Calculations on a Cu interstitial (Cuᵢ) in 2H-MoS₂ with r²SCAN+rVV10 with HSE06 band edges (remark: a lower state may be missing) yield an upper limit of the stable charge-state range of 1 e and a lowest charge state that is stable of 0.00 e.

Calculations on substitutional Bi on the In site (Bi_In) in bixbyite In₂O₃ (Ia-3, cubic) (on the 24d site with 6 O neighbours at a mean 2.19 Å) with r²SCAN with HSE06 band edges (remark: a further charge may be stable) yield an upper limit of the stable charge-state range of 2 e and a lowest charge state that is stable of 0.00 e.

With DD-RSH-CAM, we obtain for Cl on O's site in alpha-Al2O3 (R-3c) (remark: a lower state may be missing; a further charge may be stable; this method missed its lab check) an upper limit of the stable charge-state range of 1 e and a lowest charge state that is stable of -1 e.

With HSE06 hybrid DFT, we obtain for substitutional Cu on the Mg site (Cu_Mg) in normal spinel Al₂MgO₄ (remark: this method missed its lab check) an upper limit of the stable charge-state range of 1 e and a lowest charge state that is stable of -1 e.

With DD-RSH-CAM, we obtain for substitutional Ti on the Cd site (Ti_Cd) in hexagonal CdS (remark: this method missed its lab check) an upper limit of the stable charge-state range of 2 e and a lowest charge state that is stable of 0.00 e.

With HSE06 hybrid DFT, we obtain for substitutional Na on the Ga site (Na_Ga) in 3C-GaP (remark: a charge may not be stable) an upper limit of the stable charge-state range of 1 e.

Calculations on interstitial B in cubic SrTiO3 (Pm-3m) with HSE06 hybrid DFT (remark: a lower state may be missing; this method missed its lab check) yield an upper limit of the stable charge-state range of 3 e and a lowest charge state that is stable of 0.00 e.

With DD-RSH-CAM, we obtain for substitutional Ni on the Ga site (Ni_Ga) in corundum-type Ga₂O₃ (remark: the carriers may be the host's own; a charge may not be stable; a further charge may be stable; this method missed its lab check) an upper limit of the stable charge-state range of 3 e.

Calculations on substitutional Zn on the As site (Zn_As) in monoclinic As₂Se₃ (C2/m, monoclinic) (on the 4i site with 6 Se neighbours at a mean 2.68 Å) with DD-RSH-CAM (remark: this method missed its lab check) yield an upper limit of the stable charge-state range of 0.00 e and a lowest charge state that is stable of -1 e.

Calculations on substitutional H on the Se site (H_Se) in orthorhombic Sb₂Se₃ (Pnma, orthorhombic) (on the 4c site with 3 Sb neighbours at a mean 2.87 Å) with r²SCAN+rVV10 with HSE06 band edges (remark: a further charge may be stable; this method missed its lab check) yield an upper limit of the stable charge-state range of 1 e and a lowest charge state that is stable of -1 e.

Calculations on a F interstitial (Fᵢ) in zinc blende GaSb with HSE06 hybrid DFT (remark: a lower state may be missing; this method missed its lab check) yield an upper limit of the stable charge-state range of 1 e and a lowest charge state that is stable of -1 e.

Calculations on Si on O's site in ZrO2 (Pca21) (on the 4a site with 3 Zr + 1 O neighbours at a mean 2.23 Å) with r²SCAN with HSE06 band edges (remark: a further charge may be stable) yield an upper limit of the stable charge-state range of 4 e and a lowest charge state that is stable of -2 e.

With r²SCAN with HSE06 band edges, we obtain for substitutional Pd on the Mg site (Pd_Mg) in cubic MgO (Fm-3m, cubic) an upper limit of the stable charge-state range of 2 e and a lowest charge state that is stable of -2 e.

Calculations on substitutional Nb on the Ga site (Nb_Ga) in wurtzite GaN (P6₃mc, hexagonal) with r²SCAN with HSE06 band edges (remark: a further charge may be stable) yield an upper limit of the stable charge-state range of 2 e and a lowest charge state that is stable of 0.00 e.

Calculations on substitutional Au on the C site (Au_C) in zinc blende SiC with DD-RSH-CAM (remark: a further charge may be stable) yield an upper limit of the stable charge-state range of 3 e and a lowest charge state that is stable of 0.00 e.

With HSE06 hybrid DFT, we obtain for an O interstitial (Oᵢ) in sphalerite ZnSe (remark: a further charge may be stable; a lower state may be missing; this method missed its lab check) an upper limit of the stable charge-state range of 0.00 e and a lowest charge state that is stable of -2 e.